First-principles data

InGaZnO4 (IGZO) [R3m], (11-20) facet, t_film = 5.0 Å | PBEsol | ionization energy 5.85 eV